First-principles data

At the rSCAN level, h-tungstia (space group P6/mmm) shows a calculated direct gap E_g,dir of 1.663 eV. Experimentally, WO3 (P21/c) has a smallest direct gap of 3.5 eV (direct optical gap, photoelectrochemical). At the rev-vdW-DF2 level, As2CaHf (space group R-3m) (-0.5% (0001) biaxial strain) shows a V/N of 23 A^3/atom. According to DFT (PBEsol), Fe2In (space group Cmmm) (remark: not the ground state) has a cell parameter a of 4.207 Å, a cell parameter along the b axis of 7.343 Å, a length of lattice vector c of 2.725 Å, a theoretical density of 8.936 g cm⁻³ and a mean distance to the closest neighbouring atom of 2.521 Å. According to r2SCAN+D3(BJ), trigonal Te (space group P3121) has a softest optical mode frequency at q = 0 (negative if unstable) of 88.34 cm-1. At the AM05 level, HfO8W2Zr (space group P2/m) shows a ΔH_f of -2.5 eV atom⁻¹. At the PET-MAD-S 1.6 (machine-learned potential) level, PbSSeZn (space group P3m1) (remark: without LO-TO splitting) shows a top zone-centre optical mode of 293 cm-1. At the DFT (PBEsol) level, Hf2O8TiV (space group Cm) (-0.75% axial strain in the [001] direction) shows a net magnetization of 0.1 μB per atom. At the DFT (PBEsol) level, HfZr2TaO8 (space group P-4m2) (-2% biaxial strain in the (100) plane) shows an E(ε) − E(0) of 9.795 meV/atom and a mean biaxial stress (tension positive) of -6.983 GPa. According to DFT (PBEsol), C2HfSi (space group P3m1) has a softest optical mode frequency at q = 0 (negative if unstable) of 160.9 cm-1. At the PET-OMat-S (machine-learned potential) level, TaNbTiSi6 (space group P2) shows a softest optical mode frequency at q = 0 (negative if unstable) of 120.2 cm-1. According to DFT (PBE), AlP (aluminum monophosphide) (space group R-3m) (constrained to the GaP lattice) has a calculated direct gap E_g,dir of 0.739 eV. Measurements on unstrained AlP (F-43m) find a smallest direct gap of 3.62 eV. According to DFT (PBE), TiNi3GeSi3 (space group Pm) (+3% biaxial strain in the (001) plane) has a maximum first-shell Ge–neighbour separation r_max of 2.864 Å and an ε_zz (z normal to the (001) plane) of -3.725 %. At the PET-OMat-S (machine-learned potential) level, As4Cs4GaV (space group I222) shows a VRH shear modulus G of 7.34 GPa and an E_Hill of 19.00 GPa. According to DFT (PBEsol), Cd2MnO4 (space group Fmmm) (at 7.5 GPa) has a net magnetization of 0.0 μB per atom. According to DFT (PBEsol), AgAu6RbS4 (space group Cm) (constrained to the RbKAu6S4 lattice) has a calculated direct gap E_g,dir of 0.755 eV. At the DFT (PBEsol) level, Bi2SrV (space group I4/mmm) shows a cell parameter a of 4.546 Å, a length of lattice vector c of 22.42 Å, a theoretical density of 7.978 g cm⁻³ and a mean distance to the closest neighbouring atom of 3.076 Å.